| Crystal | Symmetry | System | Theory | Remark | Result |
|---|---|---|---|---|---|
| S1 Se4 Sr6 Te1 | C2/m, monoclinic | - | DFT-r2SCAN | without LO-TO splitting | highest zone-center phonon frequency 210 cm-1 |
| Ge1 P4 Si2 | Imma, orthorhombic | - | DFT-PBEsol | - | longitudinal speed of sound in a polycrystal 6.221 km/s; transverse speed of sound in a polycrystal 2.588 km/s; elastic Debye temperature 335.6 K |
| Ge1 O4 Ti1 | I4̄m2, tetragonal | biaxially strained by +2.4% in the (001) plane | DFT-PBEsol | - | calculated band gap 2.41 eV |
| Ba1 Nb1 O8 P2 | C2/m, monoclinic | +0.75% uniaxial strain parallel to [100] | r2SCAN+rVV10 | - | volume 14.3 Å³/atom |